Within rev-vdW-DF2, an ordered monolayer of the thiol C7H8S (R-SH → RS* + ½ H2, R = benzyl) on bare Cu(100) (4.51 molecules per nm², 2 per cell) (remark: this kind of calculation missed its lab check; without the metal adatoms that real thiolates bind; such changes were mostly too negative) is found to have a change in work function on coating of -1.36 eV. An ordered monolayer of the phosphonic acid C11H25O3P (R-PO(OH)2 → RPO3H* + ½ H2, R = undecyl) on bare Al(111) (4.15 molecules per nm², 2 per cell) was studied in BEEF-vdW on rev-vdW-DF2 geometries (remark: this kind of calculation missed its lab check; such changes were mostly too negative; a thicker slab binds a little more weakly), where its change in work function on coating equals -1.66 eV. Within optB88-vdW on rev-vdW-DF2 geometries, an ordered monolayer of the phosphonic acid C8H19O3P (R-PO(OH)2 → RPO3H* + ½ H2, R = octyl) on bare NiAl(110) (4.33 molecules per nm², 1 per cell) (remark: this kind of calculation missed its lab check; such changes were mostly too negative; noisy by about 0.05 eV) is found to have a change in work function on coating of -1.90 eV. An ordered monolayer of the phosphonic acid C11H25O3P (R-PO(OH)2 → RPO3H* + ½ H2, R = undecyl) on bare Au(111) (3.92 molecules per nm², 2 per cell) was studied in rev-vdW-DF2 (remark: this kind of calculation missed its lab check; such changes were mostly too negative; without the herringbone reconstruction), where its change in work function on coating equals -0.61 eV. An ordered monolayer of the thiol C11H24S (R-SH → RS* + ½ H2, R = undecyl) on adsorbate-free Ni(111) surface (5.5 molecules per square nanometre, with 2 in the computational cell) was studied in r2SCAN+rVV10 on rev-vdW-DF2 geometries (remark: this kind of calculation missed its lab check; such changes were mostly too negative), where its change in work function on coating equals -1.73 eV. An ordered monolayer of the aminosilane C14H16F17NSi (O-H* + R-SiMe2(NMe2) → O-SiMe2R* + HNMe2, R = 1H,1H,2H,2H-perfluorodecyl) on 4H-SiC(0001), with one OH on each top Si atom (2.04 molecules per square nanometre, with 1 in the computational cell) was studied in rev-vdW-DF2 (remark: this kind of calculation missed its lab check; on the hexagonally stacked one of this polytype's two terraces; such changes were mostly too negative; the uncoated slab has two close forms, which differ in work function; the reference surface relaxed to a lower form), where its change in work function on coating (the step in the vacuum level, with no band bending) equals 0.23 eV. Within rev-vdW-DF2, an ordered monolayer of the amine C18H39N (R-NH2 → RNH2*, R = octadecyl) on bare β-Ga2O3(010) (4.37 molecules per nm², 3 per cell) (remark: this kind of calculation missed its lab check; such changes were mostly too negative; includes a rearrangement of the surface) is found to have a change in work function on coating (the step in the vacuum level, with no band bending) of -2.47 eV. An ordered monolayer of the alkene C14H28 (Si-H* + R-CH=CH2 → Si-CH2CH2R*, R = dodecyl) on H-terminated Si(110) (one H per surface Si atom) (4.79 molecules per square nanometre, with 2 in the computational cell) was studied in r2SCAN+rVV10 on rev-vdW-DF2 geometries (remark: this kind of calculation missed its lab check; such changes were mostly too negative), where its change in work function on coating (the step in the vacuum level, with no band bending) equals -0.73 eV. Within optB88-vdW on rev-vdW-DF2 geometries, an ordered monolayer of the alcohol C12H26O (R-OH → RO* + ½ H2, R = dodecyl) on adsorbate-free Ag(111) surface (5.56 molecules per square nanometre, with 2 in the computational cell) (remark: this kind of calculation missed its lab check; such changes were mostly too negative; noisy by about 0.05 eV) is found to have a change in work function on coating of -0.72 eV. Within optB88-vdW on rev-vdW-DF2 geometries, an ordered monolayer of the phosphonic acid C4H11O3P (R-PO(OH)2 → RPO3H* + H*, R = butyl, H* on a surface anion) on clean AlN(10-10) surface (3.24 molecules per square nanometre, with 1 in the computational cell) (remark: this kind of calculation missed its lab check; such changes were mostly too negative; protons moved, so the layer isn't quite the equation's product) is found to have a change in work function on coating (the step in the vacuum level, with no band bending) of 0.71 eV. An ordered monolayer of the carboxylic acid C13H23F3O2 (R-COOH → RCOO* + ½ H2, R = 12,12,12-trifluorododecyl) on adsorbate-free Ta(110) surface (3.26 molecules per square nanometre, with 1 in the computational cell) was studied in r2SCAN+rVV10 on rev-vdW-DF2 geometries (remark: this kind of calculation missed its lab check; such changes were mostly too negative; a carboxylate has bent over, and binds through its carbon too), where its change in work function on coating equals -0.84 eV. Within r2SCAN+rVV10 on rev-vdW-DF2 geometries, an ordered monolayer of the alcohol C18H38O (R-OH → RO* + H*, R = octadecyl, H* on a surface anion) on uncoated wurtzite-phase ZnO (10-10) (3.98 molecules per square nanometre, with 2 in the computational cell) (remark: this kind of calculation missed its lab check; such changes were mostly too negative; protons moved, so the layer isn't quite the equation's product) is found to have a change in work function on coating (the step in the vacuum level, with no band bending) of -0.86 eV. An ordered monolayer of the carboxylic acid C7H5F9O2 (R-COOH → RCOO* + ½ H2, R = 1H,1H,2H,2H-perfluorohexyl) on adsorbate-free Ir(111) surface (2.62 molecules per square nanometre, with 1 in the computational cell) was studied in r2SCAN+rVV10 on rev-vdW-DF2 geometries (remark: this kind of calculation missed its lab check; such changes were mostly too negative), where its change in work function on coating equals -1.20 eV. Within BEEF-vdW on rev-vdW-DF2 geometries, an ordered monolayer of the phosphonic acid C8H19O3P (R-PO(OH)2 → RPO3* + H2, R = octyl) on bare Pt(111) (4.28 molecules per nm², 2 per cell) (remark: this kind of calculation missed its lab check; such changes were mostly too negative) is found to have a change in work function on coating of -1.35 eV. An ordered monolayer of the sulfonic acid C6H6O3S (R-SO3H → RSO3* + H*, R = phenyl, H* on a surface anion) on clean rutile SnO2 (110) surface (4.66 molecules per square nanometre, with 2 in the computational cell) was studied in rev-vdW-DF2 (remark: this kind of calculation missed its lab check; sensitive to the slab's thickness; such changes were mostly too negative; not every molecule is bonded to the surface), where its change in work function on coating (the step in the vacuum level, with no band bending) equals -2.01 eV. Within optB88-vdW on rev-vdW-DF2 geometries, an ordered monolayer of the amine C18H39N (R-NH2 → RNH2*, R = octadecyl) on bare Rh(111) (4.6 molecules per nm², 2 per cell) (remark: this kind of calculation missed its lab check; such changes were mostly too negative; noisy by about 0.05 eV) is found to have a change in work function on coating of -3.12 eV.